Compound; Symmetry; Case; Method; Result
RuGe; Pm-3m; -; DFT (r2SCAN); K0 231 GPa
Ta3TiMo2 intermetallic; P4/mmm; -; MACE-MPA-0 (machine-learned potential); "elastic stiffness c44 45.42 GPa; VRH Poisson's ratio 0.363; polycrystalline longitudinal sound velocity 4.720 km/s; transverse sound velocity vt of the polycrystalline aggregate 2.189 km/s; Debye characteristic temperature from elastic data 284.4 K"
Ba2Mg2As2O; P6_3/mmc; cell parameters taken from Ba2Mg2Sb2O; DFT (r2SCAN); "average nearest-neighbor distance 2.585 Å; mean bond length between the As site and its 3 nearest neighbours 2.872 Å"
In3P2As; C2/m; -; DFT (PBEsol); mean bond length between the In site and its 4 nearest neighbours 2.647 Å
Al2BPAs2; P3m1; biaxial ε∥ = +1%, (0001) plane; PBEsol on HSE06 bands + spin-orbit coupling; "isotropic average of the electron mobility at T = 300 K 669.9 cm²/(V s); average in-plane electron mobility at 300 K (strain plane) 875.9 cm²/(V s); 300 K electron mobility, perpendicular to the plane of strain 258.0 cm²/(V s); direction-averaged hole drift mobility at 300 K 305.4 cm²/(V s); average hole mobility in the strained plane at 300 K 387.7 cm²/(V s); p-type carrier mobility at 300 K, perpendicular to the plane of applied strain 140.8 cm²/(V s)"
Ni2CuAg5; P2/m; -; DFT (PBEsol); K0 143 GPa
RbHgF; P4/nmm; -; WC; calculated VBM–CBM gap 1.71 eV
magnesium zinc telluride MgZn3Te4; P3m1; -; DFT (PBEsol); volume 29.2 Å³ per atom